Simulation summary

We ran rev-vdW-DF2 on the reaction Rh(EtCp)(cod)* + O* → Rh(cod)* + cyclo[C(CH2CH3)(O)CHCHCHCH]* on Rh(111) precovered with 7.6 O per nm² (1.57 nm² cell, cod: 1,5-cyclooctadiene) (remark: this method missed its lab check on clean surfaces' barriers; includes a transfer of charge that depends on the cell, and is probably overstated; the layer has a lower arrangement that the search missed; the barrier may be too high, as the path starts above the reactants' lowest state; the layer rearranges into a higher form than its reference, and a lower one may exist; the search may have missed a lower arrangement of the layer; the barrier may be too low, as DFT didn't follow the whole path; a lower path may have been missed; DFT didn't follow the whole path) and found that its ΔE‡ from the separately adsorbed reactants is 2.13 eV.
When Mn on Ti's site in anatase TiO2 in I41/amd (net spin 3 μB at charge 0 and 4 μB at charge -1) is calculated with HSE (remark: the host also self-traps holes; such barriers missed their lab check, and real ones can be far lower), the hole capture barrier E_b (classical, CCD, initial charge state q = -1) is 0.37 eV and the Marcus barrier for valence-band hole capture by the -1 charge state is 0.30 eV.
When 3.0×10²¹ cm⁻³ Mg-doped SiC (polytype 4H, P63mc, C-site dopant fraction 6.25%) (periodic array of neutral dopants, site beside 4 Si (quasi-cubic), at the undoped r2SCAN lattice, site symmetry 1, no spin-orbit coupling) is calculated with TASK on r2SCAN geometries (remark: not checked against measurements; the structure may be peculiar to so small a cell; another form is close in energy, and other methods may prefer it; one dopant per cell can't show mixed charge states), the free carriers per dopant in the host bands is 0.00.
We ran transition-state theory on HSE06-D3(BJ)//r2SCAN+rVV10 on the reaction O-V(NMe2)3* + H2O + H2O → O-V(NMe2)2(OH)* + HNMe2 + H2O (co-reactant's ligand exchange; following O-H* + V(NMe2)4 → O-V(NMe2)3* + HNMe2; the grafted V is bonded to one O of the surface) on OH-terminated α-cristobalite SiO₂(101), 4.9 single SiOH/nm² (A = 1.63 nm² per surface cell) (remark: r2SCAN+rVV10 missed its lab check on barriers; the products lie above the transition state; the reference surface isn't in its lowest form; the reference surface relaxed to a lower form) and found that its log10[k(100 °C)/s⁻¹], starting from the adsorbed state is 4.7, its log10[k(200 °C)/s⁻¹], starting from the adsorbed state is 5.7, its log10[k(300 °C)/s⁻¹], starting from the adsorbed state is 6.3 and its log10[k(400 °C)/s⁻¹], starting from the adsorbed state is 6.8.
When the gas-phase ligand exchange Ru(Me-amd)2(CO)2 + SiH2I2 → Ru(Me-amd)I(CO)2 + SiH2IN(C(CH3)(NCH3))(CH3) (Me-amd: N,N'-dimethylacetamidinate) is calculated with ωB97X-D3(BJ) (ωB97X-V for some structures), the Δ_rS(298 K, 1 bar) is 18.0 J/(mol K) and the zero-point energy correction to the reaction enthalpy is 2.1 kJ/mol.
We ran rev-vdW-DF2 on atomic N on CoSi₂(111), Si termination, precovered by 9.9 N per nm² (in-plane cell area 1.12 nm²) (remark: the surface itself rearranges; the layer rearranges into a higher form than its reference, and a lower one may exist; may include a further rebuilding of the surface) and found that its shortest N-Si distance (adsorbate N, surface Si) is 1.70 Å and its shortest N-Co distance (adsorbate N, surface Co) is 2.10 Å.
We ran r2SCAN molecular dynamics on a recoiling Mo atom in molybdenum(IV) sulfide (2H, PKA with 6 S neighbours, 150 atoms, T = 0 K, r2SCAN+rVV10 lattice, direction [-1 0.5 0.5 0.29], 24° from the closest bond vector, passing 1.0 Å from the S atom 2.2 Å ahead, one run with E_PKA = 20.6 eV) and found that its recoil atom kinetic energy after 67.62 fs is 1.94 eV, its recoil atom kinetic energy after 102.42 fs is 1.34 eV, its recoil atom kinetic energy after 152.73 fs is 1.12 eV, its recoil atom kinetic energy after 228.21 fs is 1.84 eV, its recoil atom kinetic energy after 339.54 fs is 0.36 eV and its recoil atom kinetic energy after 509.41 fs is 0.09 eV.
When an O atom (neighbours Ga at 1.85 Å (which has 4 O), Ga at 1.89 Å (4 O), Ga at 1.89 Å (4 O)) in amorphous In-Ga-O with In:Ga = 1:5 (pristine structure from quench run 4, 1 eV line broadening, absolute energy scale set by the measured peak of ZnO) is calculated with r2SCAN with half a core hole (remark: not checked against measurements; a learned potential made the glass), the O K-edge absorption cross section at the 1st of 3 peaks is 1.48 Mb, the absolute height of the 2nd of 3 peaks in the oxygen K-edge absorption spectrum is 1.07 Mb and the σ_peak (O K-edge XAS, peak 3 of 3) is 0.49 Mb.
We ran ωB97M-V/SMD//B3LYP-D4 on Ti–N bond cleavage in TiF₃-NH₂ (a cluster model of an oxidized titanium nitride surface) by HF₂⁻ in aqueous solution (3 additional explicit waters, etchant concentration 1 mol/L, via initial coordination of the entering group to the metal) (remark: this method missed its lab check; includes the metal's uptake of water; the metal may hold too few waters) and found that its G_rel of the reactant complex (RC) at 25 °C, with the infinitely separated reactants set to zero is -100.4 kJ/mol, its Gibbs energy of activation Δ‡G for TS1 measured from the isolated reactants (formation of the Ti-F bond, 25 °C) is -62.8 kJ/mol, its Gibbs free energy of the intermediate (bond intact, new non-water ligand on the metal) relative to the separated reactants at 25 °C is -122.6 kJ/mol, its Gibbs free energy change ΔG on going from the separated reactants to the second TS (Ti–N scission) at 25 °C is -77.1 kJ/mol and its Gibbs free energy of the product complex relative to the separated reactants at 25 °C is -154.8 kJ/mol.
When the reaction CH₂CHCH₂O* + O* → CH₂CHCHO* + OH* on the Ni(111) surface is calculated with r2SCAN+rVV10//rev-vdW-DF2 (remark: the same calculation in rev-vdW-DF2 missed its lab check), the ΔE‡ from the separately adsorbed reactants is 1.38 eV.
We ran r²SCAN on a Zn atom (bonded to 4 O at 1.94 to 2.00 Å) in amorphous Ga-Zn oxide (Ga:Zn = 5:1) (defect-free, quenched sample 7) (remark: such values missed their lab check; a learned potential made the glass) and found that its electric quadrupole interaction constant C_Q(⁶⁷Zn) is 15.6 MHz and its electric field gradient asymmetry parameter is 0.58.
When the reaction GeH3SiH3(g) + H* → GeH3* + SiH4(g) (exchange with a surface group; the two bonds swap partners) at a surface Sn atom next to Ge on hydrogen-covered germanium (001) 2×1 surface (A = 2.56 nm² per surface cell) is calculated with ωB97M-V//r2SCAN+rVV10 (remark: not checked against measurements), the forward reaction barrier from the adsorbed state is 2.13 eV, the saddle-point energy relative to the separated reactants is 1.66 eV and the energetic span of the reaction path, desorption included (largest rise from any state to a later one) is 2.13 eV.
We ran PBE0-D3(BJ)/SMD//B3LYP-D4 with no outer waters and a literature proton hydration energy on the aqueous equilibrium [VOF(H2O)4]⁺ ⇌ [VOF(OH)(H2O)3] + H⁺ (remark: the same calculation in ωB97M-V/SMD missed its lab check; the method's mean absolute error on like measurements is 4.1 log units) and found that its pKa (25 °C) is 5.4.
When oxygen vacancy (V_O) in the vicinity of the Al₂O₃/Al₀.₂₅Ga₀.₇₅N(0001) interface (3.1 Å deep in a-Al₂O₃ on Ga-face Al₀.₂₅Ga₀.₇₅N (0001), interface 1, 3 Al neighbours) is calculated with HSE (remark: one site in one model), the total spin magnetization in charge state 0 is 0.00 μ_B and the shortest Al···Al separation across the vacancy, charge state 0 is 2.96 Å.
When F on O's site next to N on O's site in alpha-Al2O3 in R-3c (charge +1, spin 1/2, about C1 symmetry, nucleus: N with 4 Al at 1.88 to 2.10 Å, part of the defect and with the most spin) is calculated with r2SCAN on HSE06 geometries, the quadrupolar coupling constant C_Q for nitrogen-14 is 5.89 MHz and the integrated spin magnetization in the atom's Voronoi volume is 0.800 electrons.
We ran rev-vdW-DF2 on the reaction RhCl(CO)2* → Rh(CO)2* + Cl* on Si-terminated MnP-type RhSi(011) (axes b < a < c) precovered with 7.6 CH3 per nm² (in-plane cell area 1.58 nm²) (remark: the barrier may be too high, as the path starts above the reactants' lowest state; the layer rearranges into a higher form than its reference, and a lower one may exist; the search may have missed a lower arrangement of the layer) and found that its transition-state Rh–Cl bond length for the bond being broken is 2.96 Å, its absolute value of the transition-state imaginary frequency, frozen slab is 19 cm-1, its net QTAIM charge on the adsorbate in the transition state is -1.21 e and its zero-point vibrational energy correction to the forward reaction barrier is -0.02 eV.
We ran r²SCAN on an O atom (bonded to 1 In and 3 Zn; 3.34 Å from the defect) at interstitial H (charge -1; as H on metal; nearest metals Zn at 1.7 Å, Zn at 1.7 Å, Zn at 2.5 Å, Zn at 2.7 Å and In at 3.0 Å) in amorphous indium gallium zinc oxide with an atomic ratio of In:Ga:Zn = 2:1:3 (remark: such values missed their lab check; a learned potential made the glass; usually not the lowest form at this charge; includes a lasting rearrangement of the glass) and found that its nuclear quadrupole coupling constant C_Q of ¹⁷O is -2.95 MHz and its electric field gradient asymmetry parameter is 0.87.
When BAs (F-43m) with Ge on 1.56% of the As sites (5.7×10²⁰ cm⁻³) (periodic array of neutral dopants, at the undoped r2SCAN lattice, no spin-orbit coupling) is calculated with LAK on r2SCAN geometries (remark: not checked against measurements), the E_V − E_F (undoped host with the same number of holes in jellium) is 0.249 eV.
We ran optB88-vdW on rev-vdW-DF2 geometries on an ordered monolayer of the phosphonic acid C8H19O3P (R-PO(OH)2 → RPO3H* + H*, R = octyl, H* on a surface anion) on bare tetragonal SrTiO3(001), TiO2-ended (4.95 molecules per square nanometre, with 3 in the computational cell) (remark: this kind of calculation missed its lab check; such changes were mostly too negative; a proton has passed between the heads, so the equation gives their average form) and found that its work function shift ΔΦ on coating (vacuum-level step, excluding band bending) is -0.74 eV.
We ran HSE on titanium-site lanthanum (La_Ti) in rhombohedral barium titanium oxide in No. 160 (remark: not checked against measurements) and found that its highest stable charge q is 1 e.
When Si on C's site near the interface of nitrided SiO2 on the polar faces of 4H-SiC (3.1 Å into the 4H-SiC from interface 2, the C face, (000-1), of 4H-SiC against nitrided SiO2, at a site bonded to 4 Si) is calculated with r²SCAN (remark: one site in one model; shallow levels aren't counted), the q(E_F = E_VBM), 4H-SiC is 1 e and the stable charge state at the CBM of 4H-SiC is -2 e.
When palladium diffusion by exchange with a vacancy in AlSc in No. 221 (on the Sc sublattice, in a pair with one Sc vacancy) is calculated with RPBE on r2SCAN geometries (remark: not checked against measurements; may not be converged with the cell's size), the binding energy of the solute–vacancy pair (positive values mean binding) is 0.08 eV.
When wz-GaN:Li,Ta with 16.7% Li and 16.7% Ta as percentages of all cation sites (0 GPa, one Ga₃₂Li₈Ta₈N₄₈ quasirandom supercell, spatially uniform +P to −P switching through P6_3/mmc) is calculated with r2SCAN+rVV10, the mean anion–cation relative displacement is 1.156 Å and the path-averaged dynamical charge of the anion is -2.95 e.
We ran r2SCAN+rVV10 with HSE06 band edges on a silicon interstitial defect (Siᵢ) in orthorhombic antimony(III) selenide (remark: a lower state may be missing; such peaks were too low in GaN) and found that its photoluminescence peak energy for radiative recombination of a conduction-band electron with the defect in charge state +4 is 0.48 eV.